Computed values

Au2S4Si (P2/m)
functional: r²SCAN+rVV10
enthalpy of formation: -0.29 eV atom⁻¹